Q: What does r2SCAN give for SrPd2S4 (strontium palladium sulfide) in P2_1/m?
A: The electronic part of the relative permittivity (εel) is 9.23, the lattice contribution to the static dielectric constant is 8.78, the refraction index is 3.04, the birefringence is 0.378, the reflectivity below the band gap is 0.255 and the clamped-ion polarisability is 26.0 Å³ per formula unit.